First-principles data

the BiAu2In(11-20) surface (space group P-6m2, no. 187) (slab thickness = 4.4 Å) was studied in r2SCAN, where its work function φ equals 4.24 eV.
Within PBE, the BiAlV(0001) surface (space group P3_112, no. 151) (slab thickness = 7.2 Å) is found to have a work function φ of 4.06 eV.